compound & symmetry & system & method & remark & result \\
\hline
orthorhombic BiCuPdSe$_3$ & #19 & - & Boltzmann equation in the hybrid HSE06 & - & share of the lattice thermal conductivity that is tunnelling between modes at 300 K by the Boltzmann equation in HSE06 7.95 %; ratio of the best direction's lattice thermal conductivity to the worst's at 300 K by the Boltzmann equation in HSE06 1.96; lattice thermal conductivity in its worst direction at 300 K by the Boltzmann equation in HSE06 1.11 W/(m K); mean width of the phonons, as a share of their frequency, at 300 K by the Boltzmann equation in HSE06 2.51 %; mean lattice thermal conductivity in HSE06 at 300 K 1.5 W/(m K) \\
cubic Y$_4$SbTe$_3$ & #221 & - & r2SCAN+rVV10 & - & density 6.15 g/cm³; energy above competing phases 14 meV/atom; cohesive energy 5.00 eV/atom; states at Fermi level 0.48 per eV per atom \\
Al2BiAs & I-42d & - & Boltzmann equation in r2SCAN+rVV10 & - & share of the lattice thermal conductivity that is tunnelling between modes at 300 K by the Boltzmann equation in r2SCAN 0.53 %; ratio of the best direction's lattice thermal conductivity to the worst's at 300 K by the Boltzmann equation in r2SCAN 1.19; lattice thermal conductivity in its worst direction at 300 K by the Boltzmann equation in r2SCAN 17.21 W/(m K); mean width of the phonons, as a share of their frequency, at 300 K by the Boltzmann equation in r2SCAN 0.35 %; mean lattice thermal conductivity in r2SCAN with dispersion forces at 300 K 19.36 W/(m K) \\
orthorhombic Co$_7$Ge & #65 & - & r2SCAN meta-GGA & - & largest atomic moment 1.87 μB; magnetisation 1.58 T; size of the spin polarisation at Fermi level 49 %; lead of parallel spins over the best other order 145 meV per magnetic atom \\
orthorhombic CaBiTaO$_5$ & #61 & - & r2SCAN meta-GGA & - & free path beyond which half of the heat is carried at 300 K by the Boltzmann equation in r2SCAN 5.7 nm; share of the heat-carrying phonons' scattering that is by four-phonon collisions at 300 K by the Boltzmann equation in r2SCAN 8.5 % \\
Cd5TeS4 & I-4m2 & - & perturbation theory (r2SCAN) & - & electronic permittivity, as AMSET was given it 6.0 \\
CaY4Hg2Te2 & Cmce & - & r2SCAN+rVV10 & - & formation energy -1.0 eV/atom \\
monoclinic OsSb$_4$ & #12 & - & r2SCAN meta-GGA & - & formation energy 0.0 eV/atom \\
orthorhombic Ta$_2$NiRh$_5$ & #55 & - & r2SCAN meta-GGA & - & volume 14 Å³/atom \\
Zr4SiC3 & P63/mmc & compare: mixture & RPBE against the same mixture relaxed again & - & energy in RPBE above the mixture of its competing phases 38 meV per atom \\
AuSnTe & Pca21 & - & r2SCAN, for the best-conducting or the mean polarisation & above a zero of ε1 at 0.98 eV that is too damped to count & energy of the lowest plasmon for the best-conducting or the mean polarisation 14.72 eV \\
rhombohedral Mg$_2$MnSnO$_6$ & #146 & - & r2SCAN meta-GGA & - & largest atomic moment 2.52 μB; magnetisation 0.00 T; lead of parallel spins over the best other order -2 meV per magnetic atom \\
trigonal NiHf$_2$N$_2$ & #164 & - & r2SCAN meta-GGA & - & formation energy -1.0 eV/atom \\
Mn5Si3-type Zr$_5$Si$_3$ (0001) & - & - & r2SCAN meta-GGA & - & surface energy 1.9 J/m2 \\
orthorhombic Cu$_4$Te$_5$S (011) & #59 & - & r2SCAN meta-GGA & - & surface energy 0.2 J/m2 \\
InGaAsP & R3m & temperature: 600, bands: hse06, carriers: holes, doping: 19 & perturbation theory (r2SCAN) & - & electronic permittivity, as AMSET was given it 11.2 \\
tetragonal SrCa(O$_2$)$_2$ & #123 & - & r2SCAN meta-GGA & - & magnetic moment 0.0 μB/atom \\
CdGe2O5 & P-1 & - & r2SCAN+rVV10 & - & largest acousto-optic figure of merit for longitudinal sound 1.38 10⁻¹⁵ s³/kg; largest Brillouin figure n⁷p²/ρv 43.5 10⁻⁹ m² s/kg; change of the mean refractive index with pressure -0.96 10⁻³ per GPa; largest stress-optic coefficient 5.99 per TPa \\
Aurivillius-phase calcium bismuth tantalate (110) & #36 & - & r2SCAN+rVV10 & - & surface energy 1.3 J/m2 \\
La4TaN5 & I4/m & - & r2SCAN meta-GGA & - & magnetic moment 0.0 μB/atom \\
hexagonal Lu$_3$PtAl$_3$Ge$_2$ & #189 & - & Eliashberg theory (on r2SCAN's linear response, with PBEsol's spin-orbit correction) & - & Sommerfeld coefficient γ in r2SCAN, with any correction for spin-orbit coupling 13.29 mJ/(mol K²); superconducting temperature by anisotropic Eliashberg theory in r2SCAN, with any correction for spin-orbit coupling 3.6 K; electron-phonon coupling λ 0.62; superconducting temperature by isotropic Eliashberg theory 2.8 K; spread of the superconducting gap over the Fermi surface in r2SCAN, with any correction for spin-orbit coupling 70 %; London penetration depth without defects in r2SCAN, with any correction for spin-orbit coupling 76 nm \\
orthorhombic magnesium hydroxide fluoride (001) & #62 & - & r2SCAN+rVV10 & - & surface energy 0.7 J/m2 \\
monoclinic YNi$_3$Si$_2$ & #12 & - & r2SCAN meta-GGA & the magnetic order is undecided & magnetic moment 0.1 μB/atom \\
orthorhombic NbCuAl & #38 & - & r2SCAN meta-GGA & - & phonon-limited resistivity at 300 K along the best direction 38.30 μΩ cm \\
Co3(BO3)2 & Pnnm & - & HSE06 hybrid DFT & - & calculated least direct gap 4.46 eV; density 4.68 g/cm³; energy above competing phases 28 meV/atom \\
triclinic CuNi$_3$O$_6$ & #2 & double counting: following, bands: r2scan, kelvin: 600, wavelength: 5000 & r2SCAN+DMFT at 600 K with no U on the anions, paramagnetic, from the conductivity under 0.5 eV & - & plasma energy of the conductivity under 0.5 eV by DMFT 1.69 eV \\
orthorhombic Ho$_3$Fe$_4$Ge$_4$ & #71 & - & r2SCAN, from the optical spectrum & - & plasma energy of the free electrons 1.68 eV \\
Fe3GaSn2 & P6/mmm & - & r2SCAN meta-GGA & - & calculated band gap 0.0 eV \\
monoclinic Sb$_3$S$_4$Cl (100) & #12 & - & r2SCAN meta-GGA & - & surface energy 0.0 J/m2 \\
rhombohedral Ba$_3$CaSi$_8$ (21$\bar{3}$1) & #155 & - & r2SCAN meta-GGA & - & surface energy 0.7 J/m2 \\
Sc5OsZn4 & R-3m & - & r2SCAN meta-GGA & - & calculated band gap 0.0 eV \\
orthorhombic Sc$_3$Al$_2$B$_2$ & #65 & - & r2SCAN meta-GGA & - & largest atomic moment 0.18 μB; magnetisation 0.00 T; size of the spin polarisation at Fermi level 0.00 %; lead of parallel spins over the best other order -6 meV per magnetic atom \\